DFT results

1. GaInN2 (Cm, #8), -1.2% biaxial strain parallel to (010): PBEsol longest center-to-vertex distance in the N coordination polyhedron 2.174 Å, lattice strain Δd/d_0 of the (010) planes 0.984 %
2. TiZrHf2N4 (Cmmm, #65), P = 4 GPa: PBEsol longest center-to-vertex distance in the N coordination polyhedron 2.265 Å, relative change in volume ΔV/V_0 -1.364 %
3. Ti2NbN3 (Immm), +2% biaxial strain in the (100) plane: PBE longest center-to-vertex distance in the N coordination polyhedron 2.214 Å, lattice strain Δd/d_0 of the (100) planes -1.280 %
4. B3N2P (Imm2), -0.8% uniaxial strain along [100]: r2SCAN longest center-to-vertex distance in the N coordination polyhedron 1.657 Å, average strain perpendicular to the loading direction 0.087 %
5. TiZr2HfN4 (Pmm2, #25), -2% biaxial strain parallel to (001): r2SCAN longest center-to-vertex distance in the N coordination polyhedron 2.311 Å, lattice strain Δd/d_0 of the (001) planes 1.108 %
6. Nb3Ta2C2N3 (Amm2, #38), -1% biaxial strain parallel to (001): r2SCAN longest center-to-vertex distance in the N coordination polyhedron 2.286 Å, lattice strain Δd/d_0 of the (001) planes 0.604 %
7. GeSi2N4 (Pm, #6), -1.2% biaxial strain parallel to (100): PBE longest center-to-vertex distance in the N coordination polyhedron 1.841 Å, lattice strain Δd/d_0 of the (100) planes 0.912 %
8. Zr2Hf3N5 (Immm, #71), +2% biaxial strain parallel to (100): r2SCAN longest center-to-vertex distance in the N coordination polyhedron 2.325 Å, lattice strain Δd/d_0 of the (100) planes -1.303 %
9. Ge3Si3N8 (Cc, #9), -1% biaxial strain parallel to (100): PBEsol longest center-to-vertex distance in the N coordination polyhedron 1.854 Å, lattice strain Δd/d_0 of the (100) planes 0.672 %
10. Nb4Hf3C3N4 (Cm, #8), -0.5% uniaxial deformation along [010]: r2SCAN longest center-to-vertex distance in the N coordination polyhedron 2.350 Å, average strain perpendicular to the loading direction 0.112 %
11. Al2Mg3N4 (C2/c, #15), -2.25% biaxial strain parallel to (010): PBEsol longest center-to-vertex distance in the N coordination polyhedron 2.320 Å, lattice strain Δd/d_0 of the (010) planes 2.188 %
12. WVN2 (Amm2, #38), +1.5% uniaxial deformation along [001]: PBEsol longest center-to-vertex distance in the N coordination polyhedron 2.155 Å, average strain perpendicular to the loading direction -0.282 %
13. BN (Fmm2, #42), -1% uniaxial deformation along [010]: rev-vdW-DF2 longest center-to-vertex distance in the N coordination polyhedron 1.450 Å, average strain perpendicular to the loading direction -0.001 %
14. GeSi5N8 (Pm, #6), +1.5% biaxial strain parallel to (001): PBE longest center-to-vertex distance in the N coordination polyhedron 1.858 Å, lattice strain Δd/d_0 of the (001) planes -1.082 %
15. Zr2VN3 (C2/m), +1% biaxial strain in the (001) plane: PBEsol longest center-to-vertex distance in the N coordination polyhedron 2.338 Å, lattice strain Δd/d_0 of the (001) planes -0.406 %
16. VW2Ti3N6 (Amm2, #38): PBE longest center-to-vertex distance in the N coordination polyhedron 2.185 Å